- Ho₂Zn₆Si₃ [P-62m]: r2SCAN bulk modulus K 97 GPa
- Ca₂NiSi₃ [Fmmm]: r2SCAN bulk modulus K 77 GPa
- Ge₂NF [I-42d]: r2SCAN average volume per atom 13.2 A^3/atom
- actinium iodide (AcI₃) [Cmcm], (0 1 0) facet: r2SCAN+rVV10 specific surface energy 0.12 J/m^2
- AuRhS2 [R-3m]: r2SCAN+rVV10 magnetic moment 0.00 μ_B/atom
- Pd₃Pb₃Bi₄(0 6 1) [Cmcm]: r2SCAN E_vac − EF 4.05 eV
- Ta₂Se(0 0 1) [P4/ncc]: r2SCAN+D4 specific surface energy 0.16 J/m^2
- Ba₂BiV₂O₇(PO₄) [P2₁/c]: r2SCAN formation enthalpy -2.71 eV/atom
- barium aluminate (BaAl₂O₄) [R-3m]: r2SCANh magnetic moment 0.00 μ_B/atom
- Gd8Si4O19 [P21]: HSE06 computed electronic band gap 4.20 eV
- Zn₈P₂SeS₃Br₂ [P-4]: HSE06 magnetic moment 0.00 μ_B/atom
- Sc₂WO₆ [Pbcn]: r2SCAN+U formation enthalpy -3.21 eV/atom
- TlCa₃InTe₄ [P4/nmm]: r2SCAN average volume per atom 32.4 A^3/atom
- Au7SnRuSb7F48 [P1]: r2SCAN+rVV10 formation enthalpy -2.00 eV/atom
- Ti2TaPbC2 [P63/mmc]: r2SCAN ρ_calc 10.05 g cm⁻³, signed distance to the hull of all other phases (positive above) 18 meV per atom, E_coh 6.64 eV/atom, DOS at the Fermi level 0.53 per eV per atom
- YAsP₄ [P2₁/m]: r2SCAN formation enthalpy -0.63 eV/atom